- one Zr atom on free-standing pristine monolayer 1T-PtSe2, where it lands: r²SCAN+rVV10 (remark: the spin state depends on the k-mesh) Hirshfeld moment of Zr 0.96 μB, net spin moment 2 μB
- Zr single atom + V_S(top) + V_S(bottom), nearest pair, in free-standing 1T-HfS<sub>2</sub> monolayer, at the saddle point for penetration through the sheet: r²SCAN+rVV10 (remark: the spin state depends on the k-mesh) Hirshfeld moment of Zr 0.46 μB, net spin moment 2 μB
- one Zr atom on free-standing pristine monolayer 1T-ZrS2, at the transition state for passing through: r²SCAN+rVV10 (remark: the spin state depends on the k-mesh) Hirshfeld moment of Zr 0.11 μB, net spin moment 2 μB